Calculated properties

Crystal  Space group  System  Theory  Remark  Formation energy [eV/atom]  measured
intermetallic Co2Pt2Cu3  C2/m, monoclinic  -  r2SCAN meta-GGA  doubtful: it includes the strain energy of another functional's geometry  0.0  -
MnAgCuCa2O2S2  I-4m2, tetragonal  -  r2SCAN meta-GGA  -  -1.7  -
La6C2BiSb  Fm-3m, cubic  -  DFT (PBEsol)  -  -0.5  -
Sc2Rh4Ag2B  I4/mmm  -  MACE-MPA-0 (machine-learned potential)  -  -0.5  -
intermetallic Pd2NiSn  P4/nmm, tetragonal  -  HSE06 hybrid DFT  -  -0.5  -
platinum manganese oxide PtMnO2  R-3m, rhombohedral  -  DFT (PBEsol)  doubtful  -1.2  -
intermetallic La2RhIn8  P4/mmm, tetragonal  -  DFT-LDA  doubtful: it includes the strain energy of another functional's geometry  -0.5  -
MgHg2STe2  I-4m2, tetragonal  -  DFT (PBEsol)  -  -0.3  -
barium aluminum hafnium oxide BaAl2HfO6  R-3, rhombohedral  -  DFT (PBEsol)  -  -3.2  -
intermetallic Ag5Cu3  I4mm, tetragonal  -  SCAN+rVV10  -  0.1  -
rubidium osmium fluoride RbOsF6  R-3m, rhombohedral  -  HSE06 hybrid DFT  -  -2.2  -
nickel tantalum selenide NiTa2Se6  C2/m, monoclinic  -  optPBE-vdW  doubtful: it includes the strain energy of another functional's geometry  -0.6  -
Nb2NiBi  P21/m  -  HSE06 hybrid DFT  -  0.0  -
TaCs2OCl5  I4mm, tetragonal  -  DFT-LDA  -  -2.3  -
zirconium titanium tin telluride ZrTi2SnTe8  P2, monoclinic  -  rev-vdW-DF2  -  -0.6  -
intermetallic W3MoMn8  P3m1, trigonal  -  SCAN  -  0.2  -
KFr3BrCl3  Amm2, orthorhombic  -  mBEEF  -  -2.1  -
intermetallic CuCo5  Cmmm, orthorhombic  -  DFT (PBEsol)  -  0.1  -
intermetallic Ta3TiCr2Pt2  I4mm, tetragonal  -  HSE06 hybrid DFT  -  -0.2  -
HgZr2Mo  P4/mmm  -  DFT (PBEsol)  -  -0.2  -
tantalum iridium oxide TaIr3O8  R-3, rhombohedral  -  HSE06 hybrid DFT  doubtful: it includes the strain energy of another functional's geometry  -1.2  -
intermetallic Pt3Ni5  R3m, rhombohedral  ferromagnetic  rMS-RPBEl  doubtful: it includes the strain energy of another functional's geometry  0.0  -
cobalt nickel silicide Co3Ni5Si4  P3m1, trigonal  -  r2SCAN meta-GGA  -  -0.4  -
germanium disulfide (GeS2)  Fd-3m, cubic  -  MS-PBEl  -  -0.1  GeS2 (phase not stated): formation enthalpy = -125.4 kJ/mol (298 K)